Simulation summary

Task: estimate the r²SCAN result for cubic metallic rhodium in Fm-3m (pure shear stress on the (110) plane in the [1-10] direction) (remark: run without spin, though a magnetic state lies lower at the highest stress).
Answer: lowest Christoffel eigenvalue ρv² over all propagation directions at 14% shear strain 73.3 GPa

Task: estimate the r²SCAN result for cubic cadmium(II) sulfide in F-43m (tensile axis ∥ [100], all other σ<sub>ij</sub> = 0) (remark: past the first instability in r2SCAN).
Answer: minimum acoustic wave modulus ρv_min² (25% strain in tension) -0.5 GPa, minimum acoustic wave modulus ρv_min² (27.5% strain in tension) -1.0 GPa, minimum acoustic wave modulus ρv_min² (30% strain in tension) -1.4 GPa and minimum acoustic wave modulus ρv_min² (45% strain in tension) -15.6 GPa